formula, symmetry, system, method, remark, result
Al3Hf, "I4/mmm, #139", "self-supporting film (orientation (101), thickness 1.16 nm), D0₂₂ phase, N = 13 layers, Al-terminated both sides, cut at 0.90 Å above the next Al layer, 300 K, j ∥ [010]", RPBE on rescaled r2SCAN geometries, not checked against measurements; partly reconstructed from the ideal cut, ballistic conductance per width (Fermi level shifted by -0.2 eV) 6.84 G₀/nm; ballistic conductance per width (Fermi level shifted by -0.1 eV) 6.61 G₀/nm; ballistic conductance per width (Fermi level shifted by +0.1 eV) 5.01 G₀/nm; ballistic conductance per width (Fermi level shifted by +0.2 eV) 4.69 G₀/nm
BN, "P63/mmc, #194", "layered hexagonal form, shear on (10-10) in [-12-10], remaining stress components zero", r2SCAN+rVV10, past the first instability in r2SCAN+rVV10, gap between the layers (at 24.5% shear strain) 3.186 Å; gap between the layers (at 28% shear strain) 3.166 Å; gap between the layers (at 31.5% shear strain) 3.128 Å; gap between the layers (at 35% shear strain) 3.099 Å; gap between the layers (at 38.5% shear strain) 3.050 Å; gap between the layers (at 42% shear strain) 2.997 Å
non-crystalline In-Zn oxide of metal composition In:Zn = 1:3, -, "Zn atom (bonded to 5 O; 3.96 Å from the defect) at interstitial H (charge +1; as a hydroxyl; nearest metals Zn at 2.4 Å, Zn at 2.4 Å, Zn at 2.5 Å, Zn at 2.5 Å and In at 3.0 Å)", r2SCAN, such values missed their lab check; a learned potential made the glass; includes a lasting rearrangement of the glass, quadrupole coupling C_Q of ⁶⁷Zn 27.9 MHz; field-gradient asymmetry η 0.32
gas-phase reaction CoCp(CO)2 + SiF(OSiH3)3 → CoF(CO)2 + Si(OSiH3)3(cyclo[CHCHCHCHCH]), -, second reactant: a molecular model of a fluoride; surface modeled: silica, ωB97M-V//ωB97X-D3(BJ), "another of the model's groups binds in the highest saddle, which may lie too low", "Eckart tunneling factor at the highest transition state (100 °C, triplet path) 1; Eckart tunneling factor at the highest transition state (200 °C, triplet path) 1; Eckart tunneling factor at the highest transition state (300 °C, triplet path) 1; Eckart tunneling factor at the highest transition state (400 °C, triplet path) 1"
NiSi, Pnma, "randomly placed Mo atoms on Ni sites, 3.1 per 100 lattice sites, or 6% of the Ni sites", PBEsol, "a cell changed shape, which a film might not allow", shortest distance from Mo to the nearest Mo 2.61 Å; shortest distance from Mo to the nearest Ni 2.63 Å; shortest distance from Mo to the nearest Si 2.35 Å; shortest distance from Ni to the nearest Ni 2.51 Å; shortest distance from Ni to the nearest Si 2.21 Å; shortest distance from Si to the nearest Si 2.43 Å
pristine bixbyite-type In2O3(111), -, "C atom (bonded to 3 F and C; one of 2 alike) of intact adsorbed hexafluoroacetylacetone (enol), adsorption density 0.56 nm⁻²", HSE06 ΔSCF on r2SCAN+rVV10 geometries, not checked against measurements, "core-level C 1s binding-energy shift (relative to C bonded to 3 F and C in gaseous Hhfac, a mean over 2 such atoms) -2.00 eV"
bare Au(111) surface, -, "ordered monolayer of the alkyne C6H10 (R-C≡CH → RCC* + ½ H2, R = butyl), surface density 5.49 molecules per nm², 2 in each cell", rev-vdW-DF2, without the herringbone reconstruction, number of gauche bonds in the tails 0 per cell; mean number of bonds to the surface 3 per molecule; mean bond length from the molecule's C to the surface's Au 2.29 Å
NiAl, "Pm-3m, #221", "Ti randomly substituted for Al, Al-site fraction 24%, overall site fraction 11.8/100, no phonons, direction-averaged", r2SCAN + Kubo-Greenwood on PBEsol geometries, -, residual resistivity 70.6 μΩ cm; residual resistivity per defect concentration 6.0 μΩ cm per % of sites
non-crystalline In–Ga–Zn oxide with [In]:[Ga]:[Zn] = 3:2:1, -, "O atom (bonded to 1 In, 2 Ga and 1 Zn; 3.13 Å from the defect) at an O vacancy (charge 0; the missing O was bonded to 3 In and 1 Zn; nearest metals In at 1.9 Å, Zn at 1.9 Å, In at 2.1 Å, In at 3.2 Å and Zn at 3.5 Å)", r2SCAN, not checked against measurements; a learned potential made the glass; it may ionize in a larger cell; with the core hole its sign may differ, initial-state O 1s binding-energy shift (relative to its element's mean in the defect-free film) 0.23 eV; initial-state O 1s binding-energy shift (relative to the same atom without the defect) -0.18 eV
intermediate of the gas-phase ligand exchange Nb((CH3)3CN)(N(CH3)2)3 + SiH2I2 → Nb((CH3)3CN)(N(CH3)2)2I + SiH2IN(CH3)2, -, "singlet state, old and new bonds both present", ωB97X-D3(BJ), -, entropy at 298 K and 1 bar relative to the separated reactants -206.1 J/(mol K); total Hirshfeld charge on the first reactant's atoms 0.20 e
fully H-covered Ge(111) surface (one terminal H per first-layer Ge), -, "band of the antisymmetric N-C stretch of CH3 bonded to N (3 modes per cell) at the reacting site after the step Ge-H* + Hf(NMe2)4 → Ge-Hf(NMe2)3* + HNMe2, simulation cell of 1.2 nm²", rev-vdW-DF2, not checked against measurements; the product may have lower forms, "infrared intensity (per cell, field normal to the surface) 7.5 km/mol"
β-Si3N4(0001) surface with 6.0 NH2 and 6.0 NH groups per nm², -, "etch step (*N)SiF3 + HF(g) + HF(g) → *NH + HF(g) + SiF4(g) (HF breaking the last Si-N back bond, with a second HF as the proton's relay; once the site has reacted with 2 HF; the site also has a dative bond), cell area 1.50 nm²", RPBE//r2SCAN+rVV10, r2SCAN+rVV10 missed its lab check on barriers; a higher saddle may lie on the way; a lower path may exist; the reference surface relaxed to a lower form; the saddle covers only a later part of the step; the saddle covers only part of the step, reverse barrier (from the adsorbed products) 2.51 eV
cubic BAs, "F-43m, #216", "substitutional Sn on the B site (SnB), ground-state structure at each charge state q", r2SCAN, not checked against measurements, relaxation volume (charge 0) 24.2 Å³; slope of the formation energy with tensile biaxial strain in the (001) plane (charge 0) -326 meV/%; slope of the formation energy with tensile strain under uniaxial stress along [110] (charge 0) -161 meV/%
HfSiO4, I41/amd, "Si on Hf's site next to Ti on Hf's site, charge -1, spin 1/2, about Cs symmetry, nucleus: Si with 4 O at 1.63 to 1.65 Å, 3.12 Å from the atom with the most spin", DD-PBE0 on HSE06 geometries, -, net spin on the atom (in its Voronoi cell) 0.001 electrons
In_4 on clean Si(100)-p(2×2) with buckled dimers, -, energetically preferred 3D or upright adsorption geometry, r2SCAN+rVV10, -, shortest In-In distance within the cluster 2.90 Å; shortest distance to a surface Si atom 2.61 Å; net Bader charge on the cluster 0.76 e; net Hirshfeld spin moment on the cluster 0.0 μB; adhesion energy against the free cluster frozen in this shape (positive if bound) 5.79 eV
Ti (11-21)[1-100] STGB (hcp), -, "uniaxial tension normal to the boundary at 0 K, in-plane lattice fixed, 36-site bicrystal, narrowest width 5.1 Å, boundary spacing 13 Å, 450 eV plane-wave cutoff, strain relative to the clean bicrystal's length", r2SCAN, a lower structure of the boundary may exist; the cell's two boundaries interact; not fully relaxed, "radius of the largest void, to the nearest nucleus (at 36% strain) 3.4 Å; largest lateral slip between neighbouring atoms (at 36% strain) 1.5 Å"
aqueous equilibrium [Ru(C2H7NO)(H2O)4]²⁺ + H2O ⇌ [Ru(C2H7NO)(OH)(H2O)4]⁺ + H⁺, -, "ligand, in any protonation state: ethanolamine", ωB97M-V/SMD//B3LYP-D4 with no outer waters and a literature proton hydration energy, this method missed its lab check; the method's mean absolute error on like measurements is 4.1 log units, pKa at 25 °C 10.7; standard Gibbs energy of reaction at 25 °C 61.2 kJ/mol
otherwise bare InP(110), -, "reaction Cl* + H* → HCl(g) (recombinative desorption) at two bonded surface atoms (In-Cl and P-H), surface supercell of 1.47 nm²", HSE06-D3(BJ)//r2SCAN+rVV10, not checked against measurements, "reaction energy (to the separated products) 1.56 eV; reaction energy (to the adsorbed products, before desorption) 1.18 eV; desorption energy of the gaseous product 0.38 eV"
amorphous InGaZnO4 (cooled at 270 K/ps), -, "O atom (neighbours Zn at 2.06 Å (which has 5 O), In at 2.10 Å (6 O), Zn at 2.12 Å (5 O), In at 2.21 Å (6 O)), defect-free, quenched sample 6, 1 eV broadening, energy scale calibrated to ZnO's measured peak", LAK with a full core hole on r2SCAN geometries, not checked against measurements; a learned potential made the glass, peak cross-section of the O K-edge absorption (1st of 3 peaks) 0.90 Mb; peak cross-section of the O K-edge absorption (2nd of 3 peaks) 0.88 Mb; peak cross-section of the O K-edge absorption (3rd of 3 peaks) 0.40 Mb
β-Ga2O3 (C2/m) with V on 4.17% of the Ga sites (1.6×10²¹ cm⁻³), -, "periodic array of neutral dopants, site beside 6 O, at the undoped r2SCAN lattice, site symmetry m, no spin-orbit coupling", LAK on r2SCAN geometries, not checked against measurements, calculated mean energy of the lowest majority-spin impurity band in the gap (above the valence band edge) 1.97 eV; calculated bottom of the lowest majority-spin impurity band in the gap (above the valence band edge) 1.95 eV; calculated top of the lowest majority-spin impurity band in the gap (above the valence band edge) 1.99 eV; filling of the lowest majority-spin impurity band in the gap 100 %; share on V of the lowest majority-spin impurity band in the gap 87 %; share on V's neighbors of the lowest majority-spin impurity band in the gap 7 %
monoclinic ZrO2, "P21/c, #14", "Ga–vacancy defect pair (GaZr–VO), charge +2, spin 1/2, on the O site with 3 Zr at a mean 2.09 Å, about C1 symmetry, nucleus: Zr with 6 O at 2.02 to 2.20 Å, 2.18 Å from the atom with the most spin", PBEsol on HSE06 geometries, the isotropic part is numerically unsure by about 3 MHz; the isotropic part lacks core polarization, isotropic ⁹¹Zr hyperfine coupling a 10.1 MHz
the aqueous cleavage of the Si-C bond of SiF3-CH2SiH3 (a cluster model of SiC or SiCO) by F⁻ with NH4⁺, -, "3 further explicit waters, etchant at 1 mol/L, its parts already together, associative path", PBE0-D3(BJ)/SMD//B3LYP-D4, this method missed its lab check, "Gibbs energy of the reactant complex relative to the separated reactants (25 °C) 51.2 kJ/mol; Gibbs energy of the first transition state relative to the separated reactants (Si-F forms and Si-O forms, 25 °C) 86.6 kJ/mol; Gibbs energy of the intermediate relative to the separated reactants (adduct, 25 °C) 25.0 kJ/mol; Gibbs energy of the second transition state relative to the separated reactants (Si-C breaks and H transfer, 25 °C) 115.2 kJ/mol; Gibbs energy of the product complex relative to the separated reactants (25 °C) -90.4 kJ/mol"
outward diffusion of H at the Co/Si-terminated CoSi2(110) surface, -, "the most weakly bound atom of an adsorbed layer of 9.9 H atoms/nm² (8 per cell), with the others left on the surface, from its most stable site up to 2.15 Å deep to that on the surface", rev-vdW-DF2, "not checked against measurements; rough, as the saddle is mainly a motion of other atoms; the saddle leads to a state with another adatom moved", zero-point correction to the barrier -0.02 eV; rate prefactor (300 °C) 9.7e+12 s⁻¹
ZnO (P63mc) with Bi on 1.39% of the Zn sites (5.9×10²⁰ cm⁻³), -, "periodic array of neutral dopants, at the undoped r2SCAN lattice, no spin-orbit coupling", r2SCAN, the same calculation in HSE06 missed its lab check, Fermi level above the valence band edge 2.161 eV; rise of the absorption edge 1.016 eV; optical effective mass of the electrons 0.419 m_e; unscreened plasma energy 1.39 eV
cubic Y2O3, "Ia-3, #206", "substitutional Al on the Y site (AlY), charge +1, spin 1/2, on the Y site with 6 O at a mean 2.28 Å, about C1 symmetry, nucleus: Y with 6 O at 2.21 to 2.35 Å, 2.32 Å from the atom with the most spin", HSE06, the isotropic part lacks core polarization, principal ⁸⁹Y hyperfine value (smallest in size) 5.64 MHz; principal ⁸⁹Y hyperfine value (middle in size) 5.91 MHz; principal ⁸⁹Y hyperfine value (largest in size) 6.13 MHz
aqueous F⁻ attack on cluster-modeled low-k organosilicate (Si(OH)3-CH3) with Si-C bond rupture, -, "2 additional explicit H₂O, etchant at 1 mol L⁻¹, associative reaction path", r2SCAN-D4/SMD//B3LYP-D4, this method missed its lab check, "Gibbs energy of the reactant complex relative to the separated reactants (25 °C) -8.1 kJ/mol; Gibbs energy of the first transition state relative to the separated reactants (Si-F forms, 25 °C) 42.3 kJ/mol; Gibbs energy of the intermediate relative to the separated reactants (adduct, 25 °C) 28.3 kJ/mol; Gibbs energy of the second transition state relative to the separated reactants (Si-C breaks and H transfer, 25 °C) 131.3 kJ/mol; Gibbs energy of the product complex relative to the separated reactants (25 °C) -75.8 kJ/mol"
freestanding WSe2 monolayer with adsorbed NF3, -, "molecular adsorption, coverage 0.66 nm⁻²", r2SCAN+rVV10, -, shortest nonbonded distance from adsorbate N to surface Se 3.39 Å; largest change in F-N bond length on adsorption 0.001 Å
4H-SiC, "P63mc, #186", "N–S defect pair (NC–SC), 4H polytype, charge +1, on the C site with 4 Si at 1.88 to 1.90 Å and the C site with 4 Si at 1.89 Å, atom: Si with 2 C at 1.85 to 1.86 Å, 1 N at 1.87 Å, 3 Si at 2.40 to 2.58 Å and 1 S at 2.48 Å, 1.9 Å from the defect", r2SCAN ΔSCF, such values missed their lab check; the frozen core may make Si's shifts 10 to 20% too large, core-level Si 2p binding-energy shift (relative to the same site in the perfect crystal) 0.04 eV; core-level Si 2p binding-energy shift (relative to the mean over Si's sites in the perfect crystal) 0.02 eV; initial-state part of the Si 2p shift (relative to the same site in the perfect crystal) 0.34 eV; final-state (screening) part of the Si 2p shift (relative to the same site in the perfect crystal) -0.30 eV
HfSi2, Cmcm, -, PBEsol + non-self-consistent spin-orbit coupling on rescaled r2SCAN geometries, not checked against measurements, bulk ballistic conductance per area at 300 K (along [100]) 0.369 ×10¹⁵ S/m²
non-crystalline In–Ga–Zn oxide with [In]:[Ga]:[Zn] = 1:2:1, -, "interstitial H (charge 0; as H on metal; nearest metals Zn at 1.8 Å, Ga at 2.2 Å, In at 3.2 Å, In at 3.3 Å and Ga at 3.3 Å)", HSE06, not checked against measurements; a learned potential made the glass; the structure isn't a minimum in HSE06, "energy relative to the mean of the two neighbouring charge states (positive if this form is never stable, counting only the hydride at -1) 2.14 eV"
non-crystalline In–Ga–Zn oxide with [In]:[Ga]:[Zn] = 3:1:1, -, "In atom (bonded to 4 O; to 5 O without the defect; 2.50 Å from the defect) at an O vacancy (charge +2; the missing O was bonded to 4 In; nearest metals In at 2.2 Å, In at 2.5 Å, In at 2.6 Å, In at 2.7 Å and In at 3.1 Å)", r2SCAN, "such values missed their lab check, which had only other elements; a learned potential made the glass", quadrupole coupling C_Q of ¹¹⁵In 309 MHz; field-gradient asymmetry η 0.72
bare Pt(111), -, "recoil ejection of Pt from the surface, kick 25° from the outward normal at a random open azimuth to the Pt atom, which has 9 Pt-Pt bonds to the surface and is outermost, 0.80 nm² cell at 0 K, one trajectory after a recoil of 10.52 eV", r2SCAN molecular dynamics, -, gain in potential energy (at 163.2 fs) 6.32 eV; gain in potential energy (at 206.59 fs) 6.96 eV; gain in potential energy (at 263.84 fs) 7.38 eV